We ran r2SCAN on TaNb2In (No. 65) and found that its bulk modulus B0 is 157 GPa.
When Pd6AuIn (No. 187) is calculated with r2SCAN, the bulk modulus B0 is 168 GPa.
When Ba3Y4O9 (R32) is calculated with r2SCAN, the bulk modulus B0 is 110 GPa.
We ran r2SCAN+rVV10 on La3Y2Se6 (No. 166) and found that its bulk modulus B0 is 43 GPa.
We ran r2SCAN+rVV10 on LaY2In3Te6 (No. 12) and found that its bulk modulus B0 is 33 GPa.
When BaNiCuSi (No. 187) is calculated with r2SCAN, the bulk modulus B0 is 73 GPa.
When ScZr3Ir4 (No. 47) is calculated with r2SCAN, the bulk modulus B0 is 196 GPa.
We ran r2SCAN+U on MgNiP2O7 (No. 2) and found that its bulk modulus B0 is 66 GPa.
When V2Rh3In (No. 123) is calculated with r2SCAN, the bulk modulus B0 is 204 GPa.
When Ba2Sr3InAl5 (P-6m2) is calculated with r2SCAN, the bulk modulus B0 is 31 GPa.
We ran r2SCAN on Ba5Re3O15Cl (P63cm) and found that its bulk modulus B0 is 58 GPa.
We ran r2SCAN on SrNi4Cu8 (No. 139) and found that its bulk modulus B0 is 129 GPa.
When BaCa2O3 (No. 164) is calculated with r2SCAN, the bulk modulus B0 is 98 GPa.
We ran r2SCAN on tricopper silicide (Cu3Si) (No. 65) and found that its bulk modulus B0 is 159 GPa.
When PtAsP (No. 198) is calculated with r2SCAN, the bulk modulus B0 is 171 GPa.
We ran r2SCAN on ordered Cd0.8Zn0.2S (No. 160) and found that its bulk modulus B0 is 63 GPa.